Computed values

[PBEsol] Cu2InAlO4 [P-6m2], -1% uniaxial strain along [0001]: unit-cell parameter a = 3.081 angstrom, c = 22.84 angstrom, theoretical density = 5.886 g cm⁻³, mean nearest-neighbour distance = 1.884 angstrom, min. Cu–1NN distance = 1.823 angstrom, longest center-to-vertex distance in the Cu coordination polyhedron = 1.831 angstrom
[MACE-MPA-0+D3(BJ) (machine-learned potential)] NaTaSO2 [P4/mmm, no. 123], (110) plane strained biaxially by +2%, remaining dimensions unchanged: energy difference ΔE with respect to the unstrained lattice = 11.29 meV atom⁻¹, mean in-plane stress σ_∥ (positive = tensile) = 5.528 GPa
[PET-OMat-S (machine-learned potential)] Fe3SnSi [R3m]: bulk modulus B = 115 GPa
[LDA] MgZnPI, two-dimensional crystal, uniaxial strain ε_yy = +3%, y in-plane and ⊥ shortest lattice vector: mean nearest-neighbour distance = 2.475 angstrom, thickness d from the bottommost to the topmost atom = 4.028 angstrom, min. I–1NN distance = 2.849 angstrom, longest center-to-vertex distance in the I coordination polyhedron = 2.863 angstrom, in-plane transverse strain = -1.058 %